When MoF5* dissociation into MoF4* and F* on Si-terminated Mo3Si(110) with 5.2 preadsorbed I atoms per nm² (simulation cell of 1.35 nm² in the surface plane) is calculated with rev-vdW-DF2, the Mo-F distance in the transition state (breaking bond) is 3.15 Å, the magnitude of the transition state's imaginary frequency (rigid slab) is 75 cm-1, the net Bader charge on the adsorbate in the transition state is -2.34 e and the zero-point correction to the forward barrier is -0.02 eV. When MoF5* → MoF4* + F* on Si-terminated tetragonal MoSi2(112) with 14.5 F/nm² preadsorbed (simulation cell of 1.24 nm² in the surface plane) is calculated with rev-vdW-DF2 (remark: the layer has a lower arrangement that the search missed; the surface itself rearranges; counts from the reactant's rearranged layer; the top may be too high, as its layer is in a higher form than the reactant's; may include a further rebuilding of the surface), the Mo-F distance in the transition state (breaking bond) is 2.62 Å, the magnitude of the transition state's imaginary frequency (rigid slab) is 75 cm-1, the net Bader charge on the adsorbate in the transition state is -1.84 e and the zero-point correction to the forward barrier is 0.03 eV.